Calculated properties

aqueous [TiO(C7H3NO4)(H2O)3] (pentagonal bipyramidal, singlet, ligand bound by 2 carboxyl O and 1 ring N; ligand, in any protonation state: dipicolinate) was studied in B3LYP-D4/C-PCM with no outer waters, where its internuclear distance between the most positively charged H and the O bonded to it equals 0.971 Å, its ZPVE equals 456.6 kJ/mol and its Ti coordination number equals 7.